First-principles data

The reaction O-Ta(NMe2)4* + H2O2 → O-Ta(NMe2)3(OOH)* + HNMe2 (co-reactant's ligand exchange; following O-H* + Ta(NMe2)5 → O-Ta(NMe2)4* + HNMe2; the grafted Ta is bonded to one O of the surface) on hydroxylated α-cristobalite SiO₂(101) (single silanols, 4.9 OH/nm²) (1.63 nm² cell) was studied in HSE06-D3(BJ)//r2SCAN+rVV10 with a ωB97M-V cluster correction (remark: not checked against measurements), where its adsorption energy before reaction (negative if bound) equals -0.72 eV, its reaction energy (from the separated reactants to the separated products) equals -0.46 eV, its reaction energy (from the separated reactants to the adsorbed products, before desorption) equals -1.73 eV and its desorption energy of the gaseous product equals 1.27 eV.
The reaction SiH2Cl2(g) + Cl* → H* + SiHCl3(g) (exchange with a surface group; the two bonds swap partners) at a surface Ge atom on Cl-terminated Ge(001)-(2×1) (2.56 nm² cell) was studied in rev-vdW-DF2//r2SCAN+rVV10 (remark: not checked against measurements), where its adsorption energy before reaction (negative if bound) equals -0.21 eV, its reaction energy (from the separated reactants to the separated products) equals -0.25 eV, its reaction energy (from the separated reactants to the adsorbed products, before desorption) equals -0.32 eV and its desorption energy of the gaseous product equals 0.07 eV.